According to r2SCAN+rVV10, MnTaTe4 (P-3m1) has a tellurium 5p occupation number per atom of 4.3 and a centroid of the occupied Te 5p PDOS (E_F = 0) of -3.19 eV. At the r²SCAN level, orthorhombic AlNaSeS (I212121) shows an aluminum 3p occupation number per atom of 1.6, a selenium 4p occupation number per atom of 4.9, a band center ε_4p − E_VBM of occupied Se states of -1.29 eV, a sulfur 3p occupation number per atom of 4.9 and a band center ε_3p − E_VBM of occupied S states of -1.67 eV.